First-principles data

* solid Fe(tmeda)(hfac)2, molecular crystal, space group C2/c, 2 formula units per primitive cell: rev-vdW-DF2 lowest Γ-point optical phonon wavenumber 14 cm-1
* alpha-molybdic oxide, interstitial W (Wᵢ): r2SCAN+rVV10 with HSE06 band edges (remark: a lower state may be missing; an unsure finite-size correction; a charge may not be stable) ZPL for capture of a valence-band hole (initial charge state +4) 1.66 eV, Franck–Condon relaxation energy on hole trapping by the +4 charge state 0.44 eV, average phonon energy for hole capture in charge state +4 75 meV, S (Huang–Rhys, lower bound) for h⁺ capture at q = +4 5.8, classical energy barrier for hole capture by multiphonon emission at charge +4 0.85 eV, emission FWHM at 300 K for hole capture in charge state +4 0.45 eV
* Ru (P63/mmc), interstitial S, most stable site, S next to 6 Ru, S taken from H2S with release of H2: r2SCAN+rVV10 on rescaled r2SCAN geometries (remark: not checked against measurements; the small cell strains the interstitial, raising its energy) solution energy without ZPE correction 4.11 eV, ZPE-corrected solution energy (ZPE from r2SCAN) 4.06 eV
* Si-N bond breaking by acid hydrolysis (H₃O⁺ in water, Si3N4 cluster model Si(OH)₃-NHSiH₃), 6 further explicit waters, etchant at 1 mol/L, associative path: r2SCAN-D4/SMD//B3LYP-D4 (remark: this method missed its lab check) ΔG of the reactant complex vs. separated reactants (25 °C) 10.1 kJ/mol, Gibbs free energy of the first transition state (Si-O bond formation) relative to the separated reactants at 25 °C 35.2 kJ/mol, free energy of the adduct intermediate relative to the isolated reactants at 25 °C 13.9 kJ/mol, Gibbs free energy of TS2 (Si–N bond cleavage with H transfer) relative to the separated reactants at 25 °C 26.9 kJ/mol, Gibbs free energy of the product complex relative to the separated reactants at 25 °C -44.4 kJ/mol
* clean (101̄0) facet of GaN, ordered monolayer of the phosphonic acid C12H27O3P (R-PO(OH)2 → RPO3H* + H*, R = dodecyl, H* on a surface anion): BEEF-vdW on rev-vdW-DF2 geometries (remark: this kind of calculation missed its lab check; at one density or more, protons moved, so the layer isn't quite the equation's product) packing density with the lowest energy per molecule among 2.43, 3.04 and 4.06 3.04 molecules/nm²
* 3-atom In cluster on TiN(111) terminated by a complete NH layer at the positions of the next N layer, lowest form found, unreacted with the surface: r2SCAN+rVV10 (remark: this method missed its lab check; an idealized termination) cluster binding energy per atom vs. separated adatoms on the surface (positive = bound) -0.21 eV, detachment energy of one atom to an isolated adatom -0.38 eV, energy released per atom on forming the adsorbed cluster from free gas-phase atoms (positive if exothermic) 1.80 eV
* amorphous In-Ga-O with In:Ga = 1:2, O atom (neighbours Ga at 1.77 Å (which has 4 O), In at 2.13 Å (4 O), In at 2.14 Å (6 O); 2.95 Å from the defect) at an O vacancy (charge 0; the missing O was bonded to 3 Ga; nearest metals Ga at 1.5 Å, In at 2.2 Å, Ga at 2.8 Å, Ga at 2.9 Å and Ga at 3.4 Å): r2SCAN meta-GGA (remark: not checked against measurements; a learned potential made the glass; with the core hole its sign may differ) initial-state O 1s core-level binding energy shift relative to the O average in the defect-free film -0.70 eV, O 1s binding energy shift in the initial-state approximation, relative to the same atom without the defect -0.65 eV
* hexagonal boron nitride, C-Be pair (C(N)–Be(B)), at the measured lattice, charge 0, spin 1, about C2v symmetry, nucleus: B with 2 N at 1.42 to 1.44 Å and 1 C at 1.50 Å, 1.5 Å from the atom with the most spin, mean of 2 alike: PBEsol on HSE06 geometries (remark: the ground state is unsure) ¹¹B Fermi contact term A_iso -6.97 MHz, b(¹¹B) (A∥ = a + 2b) 3.15 MHz, nuclear quadrupole coupling constant of ¹¹B 3.56 MHz, atomic spin population (Voronoi partitioning) 0.056 electrons
* cubic scandium(III) oxide, interstitial W (Wᵢ): r2SCAN with HSE06 band edges (remark: a lower state may be missing; an unsure finite-size correction; a charge may not be stable) 0–0 transition energy for electron capture starting from charge state +3 2.85 eV, lattice relaxation energy for electron capture by the +3 charge state 0.63 eV, average phonon energy for electron capture in charge state +3 69 meV, lower-bound Huang-Rhys factor for capture of an electron by the defect with charge +3 9.2, configuration-coordinate crossing-point barrier for electron capture by the +3 charge state 1.95 eV, emission FWHM at 300 K for electron capture in charge state +3 0.53 eV
* gaseous Ru(NH2)(hfac)(CO)2⁺, cation of: amidodicarbonyl(hexafluoroacetylacetonato)ruthenium: ωB97M-V//ωB97X-D3(BJ) spin multiplicity of the ground state 2
* bare α-Al₂O₃ (0001) substrate, surface Al atom (bonded to 6 O; 0.7 Å below the adsorbate-free surface's top heavy atom) beside reacted SiMe2Cl2 (split into C2H6ClSi (on O) and Cl (on Al)), coverage 0.73 per nm²: r2SCAN ΔSCF on r2SCAN+rVV10 geometries (remark: its lab check passed, but had no case like this; its calibration, in a metal, may not carry over; other products may be lower) Al 2p3/2 binding energy (referenced to the vacuum level of the adsorbate-free surface, calibrated to one measured line) 78.75 eV
* amorphous Ga-Zn oxide (Ga:Zn = 5:1), O atom (bonded to 2 Ga and 1 Zn; 2.69 Å from the defect) at an O vacancy holding two H (charge 0; as two H on metals; the missing O was bonded to 2 Ga and 1 Zn; nearest metals Ga at 1.7 Å, Ga at 1.9 Å, Zn at 2.0 Å, Ga at 3.0 Å and Ga at 3.2 Å): r2SCAN meta-GGA (remark: not checked against measurements; a learned potential made the glass; with the core hole its sign may differ) initial-state O 1s core-level binding energy shift relative to the O average in the defect-free film -0.17 eV, O 1s binding energy shift in the initial-state approximation, relative to the same atom without the defect 0.00 eV
* wet chemical oxidation of the Al-Sb bond in AlSb (cluster model AlCl₂(H₂O)-SbH₂) by aqueous Br₂, 3 further explicit waters, etchant at 1 mol/L, one-step oxidation: ωB97M-V/SMD//B3LYP-D4 (remark: this method missed its lab check; no saddle was found, so a constrained structure stands in for it; includes the metal's uptake of water; the metal may hold too few waters) electronic energy of the transition state relative to the separated reactants (Sb-Br forms, Al-Sb breaks and Br-Br breaks) -60.5 kJ/mol
* amorphous In-Zn-O with In:Zn = 1:3, Zn atom (bonded to 4 O at 1.91 to 2.10 Å), defect-free, quenched sample 7: r2SCAN with semicore states (remark: such values missed their lab check; a learned potential made the glass) C_Q(⁶⁷Zn) -23.5 MHz
* W–O bond cleavage in WO₂(OH)-OWO₂OH (a cluster model of WO₃) by H₃PO₄ in aqueous solution, 4 further explicit waters, etchant at 1 mol/L, a path on which the metal first binds the new group: r2SCAN-D4/SMD//B3LYP-D4 (remark: this method missed its lab check; B3LYP-D4 and ωB97M-V disagree, so the saddle may be misplaced; the metal has fewer neighbors than in many solids, so may react far more easily than its film; the metal may hold too few waters; ωB97M-V's barriers on metals are below measured ones; forms with a further bridge, which can be much lower, were left out) overall free-energy barrier ΔG‡ (25 °C, largest climb from the reactants or any earlier minimum) 46.7 kJ/mol, log10 of the per-bond transition state theory rate in s⁻¹ at 25 °C in 1 M etchant 4.6
* V_CH complex close to the SiO₂-on-polar-4H-SiC interface, 3.8 Å into the 4H-SiC from interface 1, the Si face, (0001), of 4H-SiC against SiO2: HISS (remark: one site in one model; the same calculation in HSE06 missed its lab check) ε(+3/+1) − E_VBM, 4H-SiC 0.94 eV, ε(+1/0) − E_VBM, 4H-SiC 2.23 eV
* single adatom of Cu at a step of type A (square microfacet) on Os(0001): RPBE energy at the lower step edge relative to the terrace -0.800 eV
* elemental silicon (Si), H-Ag pair (Hᵢ–Ag(Si)), in its lowest form at each charge: HSE06 hybrid DFT (remark: the spin is unsure) defect level E(+1/0) − E_v, hydrostatic strain with ΔV/V₀ = -1.5% 0.269 eV, defect level E(+1/0) − E_v, hydrostatic strain with ΔV/V₀ = +1.5% 0.184 eV, Fermi level above E_V at which the stable charge state changes between +1 and 0, for the lowest-energy defect orientation at -1% strain under uniaxial stress along [110] 0.236 eV, Fermi level above E_V at which the stable charge state changes between +1 and 0, for the lowest-energy defect orientation at +1% strain under uniaxial stress along [110] 0.237 eV
* elementary step Si₃H₈* ⟶ SiH₃SiH₂* + SiH₃* on NbSi₂(101̄2) (Si termination) precovered with 7.8 CH₃O/nm², 1.53 nm² cell: RPBE//rev-vdW-DF2 (remark: not checked against measurements; the surface itself rearranges; an adsorbed state may be short-lived; it may split as it lands; the layer rearranges into a higher form than its reference, and a lower one may exist) energy of reaction with all species adsorbed separately 2.40 eV
* aqueous cleavage of the Si-O bond of Si-OH at a corner of the cube Si8O12, whose other corners bear H (a cluster model of SiO2) by HF, 3 further explicit waters, etchant at 1 mol/L, associative path: LC-ωPBE-D3(BJ)/SMD//B3LYP-D4 (remark: this method missed its lab check; in ωB97M-V/SMD it lies below a neighboring minimum, so is no barrier from that side) Gibbs energy ΔG of the Si–O bond-breaking transition state TS3 at 25 °C referenced to infinitely separated reactants 49.7 kJ/mol
* cubic yttrium(III) oxide (No. 206), vacancy-Zr pair (V(O)–Zr(Y)), charge +1, on the Y site with 6 O at 2.25 to 2.33 Å: r2SCAN meta-GGA (remark: such values missed their lab check) O 1s binding energy shift from the defect-free crystal in the initial-state approximation, for one atom 2.2 Å from the defect centre (lower value of 2 site types at this distance) 0.56 eV, initial-state chemical shift of the oxygen 1s binding energy, referenced to the perfect lattice, for the atom with the higher value of 2 distinct kinds lying 2.2 Å from the centre of the defect 0.62 eV, initial-state O 1s BE shift vs. pristine bulk (one atom, 2.5 Å from defect center) 0.69 eV, initial-state O 1s BE shift vs. pristine bulk (one atom, 2.7 Å from defect center) 0.67 eV, initial-state O 1s BE shift vs. pristine bulk (one atom, 3.1 Å from defect center) 0.68 eV, initial-state O 1s BE shift vs. pristine bulk (one atom, 3.3 Å from defect center) 0.31 eV
* low-cristobalite SiO₂ (101) facet carrying trimethylsilyloxy groups at 2.4/nm² and OH at 2.4/nm², Hf atom (in a molecule with no bond to the surface; bonded to 3 N and 5 C) of intact adsorbed HfCp(NMe2)3, coverage 0.61 per nm²: r2SCAN ΔSCF on r2SCAN+rVV10 geometries (remark: not checked against measurements; one of several forms of this termination; less sure for a transition metal in a compound) Hf 4f7/2 core-level shift relative to Hf bonded to 3 N and 5 C in gas-phase HfCp(NMe2)3 -0.70 eV, initial-state part of the Hf 4f7/2 shift (relative to Hf bonded to 3 N and 5 C in gaseous HfCp(NMe2)3) -0.12 eV, final-state (screening) part of the Hf 4f7/2 shift (relative to Hf bonded to 3 N and 5 C in gaseous HfCp(NMe2)3) -0.58 eV
* first transition state in the aqueous cleavage of the Si-H bond of Si(SiH3)2(OH)-H (a cluster model of silicon) by water (helped by H3PO4), 3 further explicit waters, etchant at 1 mol/L, associative path; at this point: Si-O forms and 2 H transfers: ωB97M-V/SMD//B3LYP-D4 Wiberg bond order (WBO) of the silicon–hydrogen bond to the leaving group 0.77, IAO charge on the central Si atom 0.73 e, intrinsic atomic orbital (IAO) charge of the departing hydrogen -0.26 e, Wiberg bond order (WBO) of the forming silicon–oxygen bond 0.47
* diamond-cubic Ge (Fd-3m), vacancy of Ge next to interstitial F, at the measured lattice, charge -1, C1 but nearly Cs symmetry, local vibrational mode: the only one, mainly a stretch of Ge-F: HSE06 hybrid DFT (remark: the ground state's spin is unsure; another spin is lower in r2SCAN) harmonic frequency calculated in the 64-atom host supercell with one k-point 562 cm-1
* gaseous SbEt3, name: triethylantimony: binary-encounter-Bethe (BEB) theory on G0W0 levels//ωB97X-D3(BJ) (remark: not checked against measurements) total electron-impact ionization cross section at 10 eV 0.564 Å², total electron-impact ionization cross section at 12 eV 1.72 Å², total electron-impact ionization cross section at 15 eV 4.39 Å², total electron-impact ionization cross section at 20 eV 9.98 Å², total electron-impact ionization cross section at 30 eV 17.7 Å², total electron-impact ionization cross section at 50 eV 23.1 Å²
* cubic zinc-blende GaN with 16.7% of the cations substituted by Sr and 16.7% by Si, stress-free, one quasi-random Ga32Sr8Si8N48 cell: r2SCAN+rVV10 mean Bader net atomic charge on gallium 1.61 e, mean Bader net atomic charge on silicon 3.11 e, mean Bader net atomic charge on strontium 1.44 e, mean Bader net atomic charge on nitrogen -1.83 e
* monoclinic (P21/c) HfO2 with Ba on 6.25% of the cation sites and Nb on 12.5% of the cation sites, stress-free, one quasi-random Hf26Nb4Ba2O64 cell: HSE06 hybrid DFT (remark: not checked against measurements) smallest of the three pseudocubic lattice parameters 5.149 Å, b_pc (a_pc ≤ b_pc ≤ c_pc) 5.197 Å, pseudocubic long-axis length 5.417 Å
* luzonite Ga3AlAs4 (P-43m), Re on Ga's site, an ordered alloy: DD-RSH-CAM (remark: spin-orbit coupling matters here, and is left out; less sure for a partly filled d or f shell) ε(0/+1) − E_v 0.45 eV, E_c − ε(0/+1) 1.44 eV, ε(−1/0) − E_v 1.70 eV, E_c − ε(−1/0) 0.20 eV
* N₂H₄* → 2 NH₂* on I-precovered Mo(110) (6.2 I/nm²), 1.12 nm² cell: optB88-vdW//rev-vdW-DF2 (remark: not checked against measurements) energy of reaction with all species adsorbed separately -2.50 eV
* low-density amorphous structure of InGaZnO₄ at 5.53 grams per cubic centimetre, O atom (neighbours Zn at 1.93 Å (which has 5 O), Zn at 1.95 Å (5 O), Ga at 1.98 Å (5 O), Zn at 2.36 Å (5 O)), defect-free, quenched sample 5, 1 eV broadening, energy scale calibrated to ZnO's measured peak: r2SCAN with half a core hole (remark: such values missed their lab check; a learned potential made the glass) O K-edge onset energy (σ = 0.25 Mb) 531.74 eV, center of gravity of the O K-edge absorption from 528 to 548 eV 539.12 eV, position of the 1st of 3 absorption peaks at the O K edge 534.0 eV, position of the 2nd of 3 oxygen K-edge absorption peaks 538.7 eV, oxygen K-edge NEXAFS peak position (3rd peak out of 3) 542.0 eV
* diffusion of the O vacancy along the (011) twin boundary in monoclinic HfO₂, charge +2: r2SCAN meta-GGA (remark: this method missed its lab check; no finite-size charge correction; the two grains differ in potential) barrier height for diffusive migration along [100] 1.77 eV, migration activation energy in-plane, at right angles to [100] 1.84 eV, lowest-direction migration energy relative to bulk 0.96 eV
* hexagonal lanthanum(III) oxide (No. 164), Co at the La position (Co(La)), in the growth that favours it most, with chemical potentials relative to the elements of -2.03 eV for Co and -7.53 eV for La: r2SCAN with HSE06 band edges (remark: not checked against measurements) defect formation energy at the valence band maximum (q = -2) 7.86 eV, defect formation energy at the valence band maximum (q = -3) 12.68 eV, defect formation energy at mid-gap 1.35 eV